Crystal & Space group & Case & Method & Remark & Result \\
\hline
OH/NH-covered β-Si₃N₄(0001), with 6.0 OH nm⁻² and 6.0 NH nm⁻² & - & reaction O-H* + Ru(acac)2(CO)2 → O-Ru(acac)(CO)2* + Hacac (Ru(acac)2(CO)2 = bis(acetylacetonato)dicarbonylruthenium), 1.50 nm² slab cell, gas phase at 10 Pa & transition-state theory on rev-vdW-DF2//r2SCAN+rVV10 & not checked against measurements; the slab has a lower form & Arrhenius activation energy for desorption of the gaseous product at 250 °C 0.72 eV; decadic logarithm of the rate constant for release of the gaseous product from the surface in s⁻¹ at 250 °C 12.5 \\
wurtzite GaN & P63mc & Si on Ga's site next to interstitial N, charge 0, Cs symmetry, local vibrational mode: the 3rd highest of 11, mostly of atoms other than the defect's N and Si & r²SCAN & - & harmonic vibrational wavenumber 856 1/cm; harmonic LVM frequency (¹⁵N instead of ¹⁴N on one atom 1.45 Å away from the defect nitrogen) 831 1/cm \\
SiH₄ on AlN(10-10) with OH on all top Al sites and H on all top N sites, one per site & - & adsorbed as the whole molecule, 1.08 per square nanometre & rev-vdW-DF2//r2SCAN+rVV10 & not checked against measurements; the surface is metastable, as it has a lower form & adsorption energy, defined as E(adsorbate/surface) − E(surface) − E(free adsorbate) -0.25 eV \\
amorphous InGaZnO4 (cooled at 3 K/ps) & - & H atom (neighbours Zn at 1.66 Å (which has 4 O); nearest O at 2.10 and 2.19 Å) at interstitial H (charge 0; as H on metal; nearest metals Zn at 1.7 Å, Ga at 2.2 Å, Ga at 2.7 Å, In at 2.9 Å and Zn at 3.2 Å) & r²SCAN & a learned potential made the glass; this form is never the stable one in HSE06 & integrated s spin density within the atom's PAW sphere 0.207 electrons \\
alpha-quartz SiO2 & P3221 & Tc on Si's site, charge +2, spin 1/2, about C2 symmetry, nucleus: Si with 4 O at 1.60 to 1.64 Å, 4.39 Å from the atom with the most spin, mean of 2 alike & PBEsol on HSE06 geometries & - & atomic spin population (Voronoi partitioning) 0.000 electrons \\
Fe(CO)₂(N₂)⁻ + CO channel of dissociative attachment to Fe(CO)₃(N₂) in the gas phase & - & - & PBE0-D3(BJ)//ωB97X-D3(BJ) & not checked against measurements; the double hybrid and the other functionals disagree & thermochemical threshold E_th(0 K) 0.11 eV \\
In₂O₃ in the amorphous phase & - & In atom (neighbours O at 2.05, 2.13, 2.17 and 2.20 Å; H at 1.82 Å; nearest metal In at 3.24 Å; 1.82 Å from the defect) at interstitial H (charge -1; as H on metal; nearest metals In at 1.8 Å, In at 2.0 Å, In at 2.5 Å, In at 3.3 Å and In at 3.7 Å) & r2SCAN ΔSCF & not checked against measurements; a learned potential made the glass; usually not the lowest form at this charge; without the cell's charged background, about 0.2 eV higher per unit of positive charge & core-electron binding energy shift ΔCEBE of In 3d from the In mean in the defect-free film -0.07 eV \\
Al_Hf + V_O complex at the (010)-plane 180° domain wall in Pca2₁ orthorhombic Hf₀.₅Zr₀.₅O₂ & - & tetragonal pattern maintained, in-register polar layers, cation planes alternating along the c axis, defect charge +1, sites (0, 0, 0) and (0.25, -0.25, -0.25) in nonpolar parent coordinates, O site with CN = 3, DW area per defect 53 Å² & PBEsol on r2SCAN+rVV10 geometries & not checked against measurements; the wall slides freely from some places; the wall is held partway through a step, so it depends on the defects' spacing; uncorrected for its images' field, which can attract the wall & defect–wall interaction energy, with attraction counted as positive 0.239 eV \\